First-principles data

crystal & symmetry & system & theory & result \\
\hline
BaNiCu & P$\bar{6}$m2, hexagonal & - & r2SCAN meta-GGA & ρ$_{0λ}$ within the basal plane 13.61 10⁻¹⁶ Ω m²; out-of-plane (c-axis) ρλ product 42.05 10⁻¹⁶ Ω m² \\
BaTi$_{2}$P$_{2}$ & I4/mmm, tetragonal & - & DFT (PBEsol) & ρ$_{0λ}$ within the basal plane 12.37 10⁻¹⁶ Ω m²; out-of-plane (c-axis) ρλ product 16.55 10⁻¹⁶ Ω m²; Poisson's ratio (Hill) 0.279; longitudinal wave velocity of the polycrystalline aggregate 4.922 km/s; aggregate shear-wave velocity V$_{S}$ 2.726 km/s; elastic-constant Debye temperature T$_{D}$ 326.9 K \\
Au$_{2}$PdSn & R3m, rhombohedral & on the lattice of Au2CuSn & r2SCAN meta-GGA & ρ$_{0λ}$ within the basal plane 10.14 10⁻¹⁶ Ω m²; out-of-plane (c-axis) ρλ product 9.828 10⁻¹⁶ Ω m² \\
HfPt$_{2}$Au & P4/mmm, tetragonal & - & r2SCAN meta-GGA & ρ$_{0λ}$ within the basal plane 19.36 10⁻¹⁶ Ω m²; out-of-plane (c-axis) ρλ product 8.538 10⁻¹⁶ Ω m² \\
TiRh$_{2}$Li & P4/mmm, tetragonal & - & r2SCAN meta-GGA & ρ$_{0λ}$ within the basal plane 11.30 10⁻¹⁶ Ω m² \\
MgZnSn & P6$_{3}$mc, hexagonal & - & DFT (PBEsol) & ρ$_{0λ}$ within the basal plane 15.87 10⁻¹⁶ Ω m²; out-of-plane (c-axis) ρλ product 21.08 10⁻¹⁶ Ω m²; Poisson's ratio (Hill) 0.325; longitudinal wave velocity of the polycrystalline aggregate 3.909 km/s; aggregate shear-wave velocity V$_{S}$ 1.990 km/s; elastic-constant Debye temperature T$_{D}$ 241.1 K \\
LiVPd$_{2}$ & P4/mmm, tetragonal & - & r2SCAN meta-GGA & ρ$_{0λ}$ within the basal plane 7.738 10⁻¹⁶ Ω m²; out-of-plane (c-axis) ρλ product 7.846 10⁻¹⁶ Ω m² \\
fcc Ir & Fm$\bar{3}$m, cubic & -1.5% uniaxial strain along [111] & DFT-LDA & ρ$_{0λ}$ within the basal plane 3.614 10⁻¹⁶ Ω m²; out-of-plane (c-axis) ρλ product 3.792 10⁻¹⁶ Ω m²; strain-induced change in total energy 6.877 meV atom⁻¹; tension-positive uniaxial stress -10.53 GPa \\
CaY$_{3}$ & P$\bar{6}$m2, hexagonal & - & DFT (PBEsol) & ρ$_{0λ}$ within the basal plane 22.78 10⁻¹⁶ Ω m²; out-of-plane (c-axis) ρλ product 23.45 10⁻¹⁶ Ω m² \\
V2CuAl & P4/mmm & - & r2SCAN meta-GGA & ρ$_{0λ}$ within the basal plane 6.721 10⁻¹⁶ Ω m²; out-of-plane (c-axis) ρλ product 15.93 10⁻¹⁶ Ω m² \\
Zn$_{3}$Al & I4/mmm, tetragonal & - & DFT (PBEsol) & ρ$_{0λ}$ within the basal plane 5.772 10⁻¹⁶ Ω m²; out-of-plane (c-axis) ρλ product 6.066 10⁻¹⁶ Ω m² \\
Zr$_{5}$Ag & P4/mmm, tetragonal & - & DFT (PBEsol) & ρ$_{0λ}$ within the basal plane 10.71 10⁻¹⁶ Ω m²; out-of-plane (c-axis) ρλ product 17.27 10⁻¹⁶ Ω m²; Poisson's ratio (Hill) 0.333; longitudinal wave velocity of the polycrystalline aggregate 4.569 km/s; aggregate shear-wave velocity V$_{S}$ 2.288 km/s; elastic-constant Debye temperature T$_{D}$ 275.7 K \\
SrMgAg$_{2}$ & R$\bar{3}$m, rhombohedral & - & BEEF-vdW & ρ$_{0λ}$ within the basal plane 11.02 10⁻¹⁶ Ω m²; out-of-plane (c-axis) ρλ product 21.20 10⁻¹⁶ Ω m² \\
Ba$_{2}$SrIn$_{2}$ & P$\bar{3}$m1, trigonal & - & DFT (PBEsol) & ρ$_{0λ}$ within the basal plane 42.10 10⁻¹⁶ Ω m²; out-of-plane (c-axis) ρλ product 43.44 10⁻¹⁶ Ω m²; Poisson's ratio (Hill) 0.312; longitudinal wave velocity of the polycrystalline aggregate 2.433 km/s; aggregate shear-wave velocity V$_{S}$ 1.272 km/s; elastic-constant Debye temperature T$_{D}$ 123.3 K \\
Zn3Ir & I4/mmm & on the lattice of Zn3Al & r2SCAN meta-GGA & ρ$_{0λ}$ within the basal plane 11.54 10⁻¹⁶ Ω m²; out-of-plane (c-axis) ρλ product 8.747 10⁻¹⁶ Ω m² \\
InRhTe2 & R-3m & on the lattice of AuRhTe2 & DFT (PBEsol) & ρ$_{0λ}$ within the basal plane 16.51 10⁻¹⁶ Ω m²; out-of-plane (c-axis) ρλ product 33.60 10⁻¹⁶ Ω m² \\
Ca$_{2}$Pd$_{3}$Sb & R$\bar{3}$m, rhombohedral & - & DFT (PBEsol) & ρ$_{0λ}$ within the basal plane 20.84 10⁻¹⁶ Ω m²; out-of-plane (c-axis) ρλ product 10.20 10⁻¹⁶ Ω m²; Poisson's ratio (Hill) 0.320; longitudinal wave velocity of the polycrystalline aggregate 4.529 km/s; aggregate shear-wave velocity V$_{S}$ 2.332 km/s; elastic-constant Debye temperature T$_{D}$ 287.9 K \\
LuTa2Ru3 & P4/mmm & - & DFT (PBEsol) & ρ$_{0λ}$ within the basal plane 10.88 10⁻¹⁶ Ω m²; out-of-plane (c-axis) ρλ product 22.40 10⁻¹⁶ Ω m²; Poisson's ratio (Hill) 0.344; longitudinal wave velocity of the polycrystalline aggregate 4.605 km/s; aggregate shear-wave velocity V$_{S}$ 2.244 km/s; elastic-constant Debye temperature T$_{D}$ 296.4 K \\
HfZnGa$_{2}$ & P4/mmm, tetragonal & on the lattice of TiZnGa2 & DFT (PBEsol) & ρ$_{0λ}$ within the basal plane 13.24 10⁻¹⁶ Ω m²; out-of-plane (c-axis) ρλ product 12.32 10⁻¹⁶ Ω m² \\
α-Pt$_{2}$Si & - & +2% uniaxial strain along [001] & rMS-RPBEl & ρ$_{0λ}$ within the basal plane 17.09 10⁻¹⁶ Ω m²; out-of-plane (c-axis) ρλ product 6.413 10⁻¹⁶ Ω m²; strain-induced change in total energy 3.507 meV atom⁻¹; tension-positive uniaxial stress 3.475 GPa \\
Ti$_{3}$TaSn$_{2}$ & P$\bar{3}$m1, trigonal & - & DFT (PBEsol) & ρ$_{0λ}$ within the basal plane 23.34 10⁻¹⁶ Ω m²; out-of-plane (c-axis) ρλ product 15.13 10⁻¹⁶ Ω m²; Poisson's ratio (Hill) 0.322; longitudinal wave velocity of the polycrystalline aggregate 4.924 km/s; aggregate shear-wave velocity V$_{S}$ 2.524 km/s; elastic-constant Debye temperature T$_{D}$ 323.0 K \\
ordered AuIn$_{0.5}$Al$_{1.5}$ & P$\bar{4}$m2, tetragonal & - & DFT (PBEsol) & ρ$_{0λ}$ within the basal plane 10.77 10⁻¹⁶ Ω m²; out-of-plane (c-axis) ρλ product 11.24 10⁻¹⁶ Ω m²; Poisson's ratio (Hill) 0.371; longitudinal wave velocity of the polycrystalline aggregate 4.132 km/s; aggregate shear-wave velocity V$_{S}$ 1.872 km/s; elastic-constant Debye temperature T$_{D}$ 234.3 K \\
AuO & P4$_{2}$/mmc, tetragonal & - & BEEF-vdW & ρ$_{0λ}$ within the basal plane 20.80 10⁻¹⁶ Ω m²; out-of-plane (c-axis) ρλ product 16.94 10⁻¹⁶ Ω m² \\
YZrP$_{2}$ & P4/mmm, tetragonal & - & r2SCAN meta-GGA & ρ$_{0λ}$ within the basal plane 15.53 10⁻¹⁶ Ω m²; out-of-plane (c-axis) ρλ product 13.97 10⁻¹⁶ Ω m² \\